We ran r2SCAN+U on CaCrF5 in Immm, no. 71 and found that its CBM effective mass is 1.60 mₑ.

When In3ThCl7 in Cm, no. 8 is calculated with r2SCAN+rVV10, the CBM effective mass is 0.93 mₑ.

We ran r2SCAN+rVV10 on Ca2Mg2Bi3 in C2/m, no. 12 and found that its CBM effective mass is 0.22 mₑ.

When VBO3 in P21/m is calculated with r2SCAN+U, the CBM effective mass is 6.70 mₑ.

We ran DFT (r2SCAN) on TlCrAsO6 in C2, no. 5 and found that its CBM effective mass is 2.00 mₑ.

We ran DFT (r2SCAN) on Zn2Ta2O7 in C2/c, no. 15 and found that its CBM effective mass is 1.90 mₑ.

We ran r2SCAN+rVV10 on UIrS4 in P2/m, no. 10 and found that its CBM effective mass is 11.00 mₑ.

We ran DFT (r2SCAN) on BaAcBS4 in P2_1/m, no. 11 and found that its CBM effective mass is 0.90 mₑ.

We ran r2SCAN+rVV10 on PS2 in C2, no. 5 and found that its CBM effective mass is 0.84 mₑ.

When C6H3KN2O4 in Cc, no. 9 is calculated with r2SCAN+rVV10, the CBM effective mass is 2.30 mₑ.

We ran DFT (r2SCAN) on LiEuPS4 in I4_1/acd, no. 142 and found that its CBM effective mass is 1.90 mₑ.

When RbH2ICl8 in P-1, no. 2 is calculated with r2SCAN+rVV10, the CBM effective mass is 4.00 mₑ.

When Er2CuB4O10 in P2_1/c, no. 14 is calculated with DFT (r2SCAN), the CBM effective mass is 17.00 mₑ.

We ran r2SCAN+rVV10 on OsC4O4Cl2 in C2/c and found that its CBM effective mass is 2.50 mₑ.

We ran r2SCAN+rVV10 on CsErSiS4 in P2_12_12_1, no. 19 and found that its CBM effective mass is 1.50 mₑ.

When Cs3FeBr5 in I4/mcm, no. 140 is calculated with r2SCAN+U+rVV10, the CBM effective mass is 25.00 mₑ.